Calculated properties

DFT-PBE run on β-germanium nitride (space group P6_3/m), initial structure: P63 (remark: doubtful: it includes the strain energy of another functional's geometry) finished: ΔHf = 0.02 eV/atom [lab value: Ge3N4 (phase not stated): formation enthalpy = -63 kJ/mol, or -0.0933 eV/atom]
PW91 run on ScAuGe (space group P6_3mc) (remark: doubtful: it includes the strain energy of another functional's geometry) finished: ΔHf = -0.75 eV/atom
DFT-r2SCAN run on HfZr3Ru2N6 (space group P-3m1) (remark: doubtful: it includes the strain energy of another functional's geometry) finished: ΔHf = -0.93 eV/atom
DFT-PBEsol run on In2AuSb3 (space group Cc) finished: ΔHf = 0.05 eV/atom
DFT-PBEsol run on SnBi2Se4 (space group Cmme) finished: ΔHf = -0.31 eV/atom
DFT-PBE run on TaSiC2 (space group P63mc) finished: ΔHf = 0.06 eV/atom
DFT-r2SCAN run on WZr2TiSi4 (space group Pm) (remark: doubtful: it includes the strain energy of another functional's geometry) finished: ΔHf = -0.64 eV/atom
DFT-r2SCAN run on GeSiO4 (space group Ima2) finished: ΔHf = -2.36 eV/atom
DFT-PBEsol run on TiVO4 (space group I-4m2), initial structure: F222 finished: ΔHf = -2.74 eV/atom
DFT-PBEsol run on HgCdSe2 (space group P3m1) finished: ΔHf = -0.39 eV/atom
PET-MAD-S 1.6 (machine-learned potential) run on GeBiGaS4 (space group I-4m2) finished: ΔHf = -0.27 eV/atom
DFT-PBEsol run on Hf2SnO6 (space group Immm) finished: ΔHf = -2.81 eV/atom
RPBE run on Tl2Na3Ag3Se4 (space group Cm) (remark: doubtful: it includes the strain energy of another functional's geometry) finished: ΔHf = -0.54 eV/atom
DFT-PBE run on MgCdO2 (space group P4/mmm) (remark: doubtful: it includes the strain energy of another functional's geometry) finished: ΔHf = -1.70 eV/atom
DFT-PBEsol run on brannerite cadmium metavanadate finished: ΔHf = -2.16 eV/atom
DFT-PBEsol run on Zn6SSe3Te2 (space group P3m1) finished: ΔHf = -0.56 eV/atom